First-principles data

We ran PET-OMAD-S (machine-learned potential) on a neutral germanium-on-indium antisite in ZnIn2GeO6 [C2/m, monoclinic] (40-atom cell, from the pure elements) and found that its formation energy is 0.68 eV.
When the (001) surface plane of ordered Rb0.8K0.2I [I4/mmm, tetragonal] (18.1 Å film) is calculated with MACE-MPA-0 (machine-learned potential), the surface energy is 0.08 J/m².
When a neutral Li interstitial in LaGaOSe2 [Pca21] (40-atom cell, from the pure elements) is calculated with DFT (r2SCAN), the formation energy is -0.24 eV.
We ran r2SCAN+rVV10 on the (110) surface plane of Mn2FePdNi2 [P4mm, tetragonal] (3.9 Å film) (remark: doubtful) and found that its spin polarisation near the Fermi level is -41.83 %.
When Li substituting for Mg in MgPt3O6 [Cmmm] (1 in 4) is calculated with AM05 (remark: doubtful), the net spin moment of the cell is 0.004 μB and the largest spin moment on one atom is 0.001 μB.
We ran HSE03 on a film with its surfaces parallel to the (110) planes of Au2AgZn (about 10 Å thick) (remark: doubtful) and found that its work function is 4.48 eV.
We ran HSE03 on a film with its surfaces parallel to the (0001) planes of MnIr2Al4 (about 13 Å thick (on the ordered crystal's own axes)) and found that its magnetic moment is 0.48 μB per atom.
When the (100) surface of YNi2SiP [I4mm] (7.7 Å film) is calculated with DFT (r2SCAN), the work function is 4.13 eV.
We ran DFT (r2SCAN) on NbCoAs [Pnma, orthorhombic] and found that its computed band gap is 0.00 eV.
When the (110) surface plane of MgPtPdAl [F-43m, cubic] (8.7 Å film) is calculated with MACE-MPA-0 (machine-learned potential), the surface energy is 1.05 J/m².
We ran PBEsol+SOC on Ga substituting for Ni in NiC2N2S2 [C2/m] (1 in 4) and found that its net spin moment of the cell is 4.994 μB, its largest spin moment on one atom is 1.168 μB and its largest orbital moment on one atom, in size is 0.105 μB.
When Ti2MoWGe4Si4 [C222] is calculated with HISS, the volume is 14.3 Å³ per atom.
We ran DFT (r2SCAN) on K2YBiS4 [P2/m, monoclinic] and found that its lattice constant a is 7.112 Å, its lattice constant b is 4.082 Å and its lattice constant c is 7.694 Å.
We ran hybrid DFT (HSE06) on LaYGa2Al2 [P-3m1] and found that its density of states within about 0.2 eV of the Fermi level is 0.402 states/eV per atom.
We ran hybrid DFT (HSE06) on a neutral calcium-on-zinc antisite in Ca2ZnO3 [Immm, orthorhombic] (30-atom cell, from the pure elements) and found that its formation energy is -3.26 eV.
We ran DFT (r2SCAN) on Ti6Ir5 [Cmmm] and found that its density of states within about 0.4 eV of the Fermi level is 0.813 states/eV per atom.